Calculated properties

optB88-vdW predicts that Lu2Zr2O7 pyrochlore has a hole mass (harmonic mean over directions) of 1.256 m_e. r2SCAN gives Ca7PbO4Po4 (space group I-42m) a hole mass (harmonic mean over directions) of 0.474 m_e and an energy of mixing from Pb2OPo and Ca2OPo in the P4/nmm structure of 29.66 meV/atom. MS-PBEl gives Cs2Cd2SnTe4 (space group C2/m, monoclinic) a hole mass (harmonic mean over directions) of 0.863 m_e. SCAN predicts that Ag3InTiSe4 (space group P-43m, cubic) has a hole mass (harmonic mean over directions) of 0.607 m_e. MS1 predicts that MgSnN2 (space group I-42d) has a hole mass (harmonic mean over directions) of 0.399 m_e. PBEsol gives Cs2CeI5Br (space group Cm, monoclinic) (remark: doubtful) a hole mass (harmonic mean over directions) of 0.991 m_e. r2SCAN+D3(BJ)-ATM gives In3Al2Ga2P2As5 (space group Cm, monoclinic) a hole mass (harmonic mean over directions) of 0.191 m_e and an energy of mixing from In3Al4P2As5 and In3Ga4P2As5 in the Cm structure of -0.170 meV/atom. r2SCAN gives Pt2AgSe3 (space group P-3m1) (remark: doubtful: the gap is so narrow that the bands may be inverted) a hole mass (harmonic mean over directions) of 1.215 m_e. LDA+U predicts that Ba2CaPbTi4O12 (space group Fmm2, orthorhombic) has a hole mass (harmonic mean over directions) of 1.327 m_e. r2SCAN+D3(BJ) predicts that an ultrathin sheet of HBiSe2O6 (space group Cc, monoclinic) (2 monolayers) has a hole mass (harmonic mean over directions) of 2.105 m_e. PBEsol gives Mn3Al3SiGe2 (space group Fmm2, orthorhombic) (remark: doubtful) a hole mass (harmonic mean over directions) of 1.004 m_e. SG4 gives BaV2F12 (space group P1, triclinic) (remark: doubtful) a hole mass (harmonic mean over directions) of 7.716 m_e. HSE06 predicts that BaAu2SnSeS3 (space group P1, triclinic) has a hole mass (harmonic mean over directions) of 0.608 m_e and an energy of mixing from BaAu2SnS4 and BaAu2SnSe4 in the I222 structure of 3.162 meV/atom. rSCAN gives Al2PBi (space group I-42d) a hole mass (harmonic mean over directions) of 0.250 m_e. PBEsol gives BaPbAl4O8 (space group Pm) a hole mass (harmonic mean over directions) of 1.626 m_e, a shear modulus (Hill average) of 38.87 GPa, a Young's modulus (Hill average) of 99.78 GPa, a highest zone-centre vibration of the computed cell of 874.0 cm⁻¹, an energy of mixing from BaAl2O4 and PbAl2O4 in the Ama2 structure of 1.692 meV/atom and a Poisson's ratio (Hill average) of 0.284. LDA predicts that a sheet of AgC4N3 (space group Ima2) (1 layer) has a hole mass (harmonic mean over directions) of 1.004 m_e. r2SCAN predicts that zinc tantalate (ZnTa2O6) (space group C2/m, monoclinic) (remark: doubtful) has a hole mass (harmonic mean over directions) of 1.869 m_e. r2SCAN gives InTiF5 (space group Imm2, orthorhombic) a hole mass (harmonic mean over directions) of 0.909 m_e. PBEsol gives FrK2Au3Bi2 (space group R-3m) a hole mass (harmonic mean over directions) of 0.267 m_e, a shear modulus (Hill average) of 10.79 GPa, a Young's modulus (Hill average) of 27.57 GPa, an elastic constant C11 of 31.84 GPa, an elastic constant C12 of 14.26 GPa and an elastic constant C13 of 14.96 GPa. HSE06 predicts that cadmium silicon diphosphide (CdSiP2) (space group I-42d, tetragonal) has a hole mass (harmonic mean over directions) of 0.300 m_e. In experiments on it, the hole mass is 0.7 m_e (chalcopyrite). r2SCAN+D3(BJ) predicts that ordered Mg2Al0.5Ga1.5S5 (space group Cm, monoclinic) has a hole mass (harmonic mean over directions) of 0.851 m_e and an energy of mixing from Mg2Ga2S5 and Mg2Al2S5 in the P-3m1 structure of 0.179 meV/atom. r2SCAN+D3(BJ) gives GaSeF (space group Pnnm) a hole mass (harmonic mean over directions) of 0.830 m_e. EV93 predicts that Li3AsSSe3 (space group Cm, monoclinic) has a hole mass (harmonic mean over directions) of 1.286 m_e. r2SCAN gives Sc4GeO8 (space group C2/m, monoclinic) (remark: doubtful) a hole mass (harmonic mean over directions) of 6.700 m_e.